DFT (r2SCAN) gives the (010) surface of Cs2SrZn2S4 (C2/m) (6.1 Å film) an electron affinity of 2.24 eV. DFT (LDA) gives a (11$\bar{2}$0) slab of barium hexafluorotitanate (approx. thickness 7 Å, Br instead of the outermost F) an ionization potential of 7.37 eV. r²SCAN+SOC predicts that a neutral La interstitial in La3Pt2Cu2Ge4 (Immm) (33-atom cell) has a density of states within about 0.4 eV of the Fermi level of 0.494 states/eV per atom. BEEF-vdW gives Co2NiAl (P4/mmm) a density of states within about 0.4 eV of the Fermi level of 1.108 states/eV per atom, a spin polarisation near the Fermi level of -66.48 % and a largest spin moment on one atom of 1.359 μB. DFT-PBEsol gives K$_3$RbGe$_2$I$_8$ (No. 38) (remark: doubtful: it relaxed to a cell whose proportions differ from the given one's by over 8%) a volume of 42.3 Å³ per atom. r²SCAN+D3(BJ)+SOC gives Sr$_4$Ca$_6$PdIr$_3$ (No. 1) a density of states within about 0.4 eV of the Fermi level of 0.473 states/eV per atom. DFT (LDA) gives a Co substitutional on Ru (CoRu) in NbRuNiAl (No. 119) (on 1 of 8 sublattice sites) (remark: doubtful: it includes the strain energy of another functional's geometry) a substitution energy of 0.24 eV. HISS+SOC predicts that a (010) slab of La$_2$AlSi (No. 26) (6.1 Å thick film) has a theoretical band gap of 0.00 eV. DFT (r2SCAN) predicts that neutral O at an interstitial site (O$_{i}$) in Hf$_3$Zr$_3$CN$_5$ (No. 25) (24 atoms/cell) has a largest shift of a host atom of 0.296 Å. DFT (LDA) predicts that a Si substitutional on Ge (SiGe) in Ti$_2$GeN (No. 166) (on 1 of 7 sublattice sites) has a density of states within about 0.4 eV of the Fermi level of 0.679 states/eV per atom. DFT-PBEsol predicts that ScIn$_3$Bi$_2$O$_4$ (No. 38) has a volume of 18.5 Å³ per atom. hybrid DFT (HSE06) predicts that the (001) surface of Sb4Se3Te3 (Immm) (10.8 Å film) (remark: doubtful) has a work function of 4.39 eV. r²SCAN-L predicts that a neutral Ir-on-In antisite defect (IrIn) in IrIn$_2$ (No. 225) (24 atoms/cell) has a density of states within about 0.4 eV of the Fermi level of 0.599 states/eV per atom. PBEsol+DMFT gives a Pd substitutional on Pt (PdPt) (site 3 of 4) in Sc$_2$Pt$_9$Bi (No. 123) (on 1 of 18 sublattice sites) a largest lasting moment of a d shell in the paramagnet of 0.031 μB and a largest instantaneous moment of a d shell of 0.769 μB. DFT (r2SCAN) predicts that a vanadium substitutional on Fe in Heusler MnFe$_2$Si (on 1 of 16 sublattice sites) (remark: doubtful: the cells may be in different spin or electronic states, so their differences needn't come from the stated change) has a density of states within about 0.4 eV of the Fermi level of 0.561 states/eV per atom and a spin polarisation near the Fermi level of 84.93 %. hybrid DFT (HSE06) gives a Li substitutional on Zn (LiZn) in Rb$_2$ZnGeSe$_4$ (No. 121) (on 1 of 4 sublattice sites) a substitution energy of 0.88 eV.